Calculated properties

| crystal | symmetry | theory | calculated absorption onset energy minus bandgap [eV] | absorption threshold for vertical transitions at α = 10 μm⁻¹ [eV] | optical absorption coefficient for vertical transitions at a wavelength of 589 nm [per μm] | theoretical maximum power conversion efficiency of a 0.5 μm thick solar cell from direct absorption [%] |
|---|---|---|---|---|---|---|
| Ba4SiAs4 | P4_2/nmc | r2SCAN+rVV10 shifted to the HSE06 gap | 0.48 | 1.72 | 15 | 19.4 |
| Ga2SbP | P-4m2 | r2SCAN+rVV10 shifted to the HSE06 gap | 0.16 | 2.28 | 9.6 | 24.5 |
| LiTl2PaSe4 | P2/m | r2SCAN+rVV10 shifted to the HSE06 gap | 0.88 | 2.84 | 0.048 | 9.4 |
| C6H5N2O6Rb | P2_1/c | r2SCAN+rVV10 shifted to the HSE06 gap | 0.01 | 2.92 | 0.00 | 5.6 |
| CuGaW2O8 | C2/c | r2SCAN shifted to the HSE06 gap | 0.15 | 1.97 | 15 | 22.4 |
| Rb2ThUN4 | P2/m | r2SCAN shifted to the HSE06 gap | 0.31 | 3.16 | 0.00 | 8.1 |
| Re2SeS3 | P-1 | r2SCAN+rVV10 shifted to the HSE06 gap | 0.07 | 2.29 | 5.9 | 27.0 |
| Sr2ZnNpS5 | Cmc2_1 | r2SCAN shifted to the HSE06 gap | 0.28 | 3.60 | 0.00 | 8.5 |
| Y4CoSe3 | P2/c | r2SCAN shifted to the HSE06 gap | 0.21 | 1.00 | 27 | 10.4 |
| LaAuS2 | P21/m | r2SCAN+rVV10 shifted to the HSE06 gap | 0.70 | 3.09 | 0.10 | 10.4 |
| FrAgPaSe3 | Cmcm | r2SCAN+rVV10 shifted to the HSE06 gap | 0.10 | 4.31 | 0.00 | 7.0 |
| Hf2TiNi4Sb4 | I-42m | r2SCAN shifted to the HSE06 gap | 0.60 | 1.63 | 58 | 15.5 |